Calculated properties

Q: What does r²SCAN+rVV10 give for In₃Te in P6₃/mmc?
A: The R at λ = 450 nm is 69 %, the R at λ = 550 nm is 69 %, the R at λ = 633 nm is 69 % and the R at λ = 650 nm is 69 %.

Task: estimate the r²SCAN result for ScTi₂Sn in Cmcm.
Answer: R at λ = 450 nm 54 %, R at λ = 550 nm 55 %, R at λ = 633 nm 56 % and R at λ = 650 nm 56 %

Task: estimate the r²SCAN result for BaMg₄In in Cmcm.
Answer: R at λ = 450 nm 65 %, R at λ = 550 nm 64 %, R at λ = 633 nm 60 % and R at λ = 650 nm 60 %

Q: What does r²SCAN give for La2IrInC in P4/mmm?
A: The R at λ = 450 nm is 45 %, the R at λ = 550 nm is 54 %, the R at λ = 633 nm is 61 % and the R at λ = 650 nm is 61 %.